DFT results

We ran DFT-HSE06 on Zr4CuRh in P4/mmm and found that its electronic DOS in a window of about ±0.4 eV centered on the Fermi energy is 0.532 states/eV per atom and its maximum phonon frequency at Γ (simulation cell) is 230.4 cm^-1.